PtFeLiO4 (space group No. 74) was studied in r²SCAN, where its shear modulus equals 55 GPa and its Young's modulus equals 144 GPa.
Within r2SCAN+rVV10, Sr2BaCs (space group No. 225) is found to have a magnetic moment of 0.00 μB/atom.